First-principles data

When SrCu2GeS4 (P3221) is calculated with DFT-r2SCAN, the optical dielectric constant is 6.95, the ionic part of the relative permittivity is 3.98, the refractive index (RI) is 2.64, the optical birefringence is 0.007, the normal-incidence reflectivity from ε∞ is 0.203 and the αel is 26.3 Å³ per formula unit.
When α-CoV2O6 (C2/m) (at 300 K) is calculated with r2SCAN+U, the median speed of heat-carrying phonons along the lowest-κ direction is 1.9 km/s and the median heat-carrier lifetime in the least thermally conductive direction is 1.9 ps.
When Cu3V2O9(O2) (C2/m) is calculated with DFT-r2SCAN (remark: has imaginary modes), the phonon ω_min (imaginary modes negative) is -97 cm-1.
When holes in LaCuS2 (P21/c) is calculated with HSE06 with spin–orbit coupling, the peak relaxation-time-normalized power factor at room temperature is 4.8 ×10¹⁰ W/(m K² s), the peak relaxation-time-normalized power factor at 600 K is 15 ×10¹⁰ W/(m K² s) and the peak relaxation-time-normalized power factor at 900 K is 26 ×10¹⁰ W/(m K² s).